DFT results

hybrid DFT (HSE06) predicts that rhombohedral Sr2Pr2O5 (R-3m, rhombohedral) (remark: 4f levels left out) has a theoretical band gap of 5.1 eV.
DFT (r2SCAN) predicts that LaIr5 (P6/mmm) has a theoretical band gap of 0.0 eV. Experiment gives it a band gap of 0 eV (D2d, a metal, no gap).